| Formula | Space group | Method | Density of electronic states g(E) within roughly 0.2 eV on either side of the Fermi level [states/eV per atom] |
|---|---|---|---|
| Sc$_5$RhAu$_4$ | P4/mmm | r2SCAN | 0.634 |